When Sr_Lu in barium lutetium tungsten oxide Ba2LuWO6 (Fm-3m, no. 225) (sublattice concentration 1/4) is calculated with MS-B86bl, the electronic density of states near the Fermi level (within about 0.4 eV) is 0.296 states/eV per atom.
When a neutral Si interstitial in SrLaSi3 (Cmcm) (30-atom cell) is calculated with OFR2, the electronic density of states near the Fermi level (within about 0.4 eV) is 0.511 states/eV per atom.
We ran r²SCAN+D3(BJ) on KRuOCl4 (C2/m, no. 12) and found that its electronic density of states near the Fermi level (within about 0.4 eV) is 0.514 states/eV per atom, its spin polarization P close to the Fermi level is -43.02 % and its maximum site-projected spin moment is 0.589 Bohr magnetons.
When BaCd2 (Imma) is calculated with HSEsol, the electronic density of states near the Fermi level (within about 0.4 eV) is 0.644 states/eV per atom.
We ran PBEsol on Au16Cu15Mo intermetallic (I4/mmm, no. 139) and found that its electronic density of states near the Fermi level (within about 0.4 eV) is 0.402 states/eV per atom.
We ran PBEsol on neutral V_Fe in FeCo3Al2 intermetallic (P4/mmm, no. 123) (24-atom host supercell) and found that its electronic density of states near the Fermi level (within about 0.4 eV) is 0.679 states/eV per atom, its spin polarization P close to the Fermi level is -9.83 %, its net spin magnetic moment per cell is 14.14 Bohr magnetons and its maximum site-projected spin moment is 2.794 Bohr magnetons.
When neutral Pd_Ca in CaPdCuGa intermetallic (R3m, no. 160) (32-atom host supercell) is calculated with HSE06, the electronic density of states near the Fermi level (within about 0.4 eV) is 0.337 states/eV per atom.
We ran r²SCAN on Ga substituting for Sn (8-fold site) in Co3Sn2Se2 (R-3m) (1 in 8) and found that its electronic density of states near the Fermi level (within about 0.4 eV) is 0.504 states/eV per atom, its spin polarization P close to the Fermi level is -28.17 % and its maximum site-projected spin moment is 1.267 Bohr magnetons.
We ran LDA on neutral Sb_i in Sc10Sb3As3 (P-62m, no. 189) (32-atom host supercell) and found that its electronic density of states near the Fermi level (within about 0.4 eV) is 0.810 states/eV per atom.
When Cu3TaNbO8 (P1) is calculated with PBEsol (remark: not the ground state; doubtful: two programs disagree under PBEsol), the electronic density of states near the Fermi level (within about 0.4 eV) is 0.284 states/eV per atom.
We ran PBEsol on Mo3C2Si (P6_3/mmc, no. 194) and found that its electronic density of states near the Fermi level (within about 0.4 eV) is 0.671 states/eV per atom.
We ran r²SCAN on CaPt2AlGe (P4/nmm) and found that its electronic density of states near the Fermi level (within about 0.4 eV) is 0.507 states/eV per atom.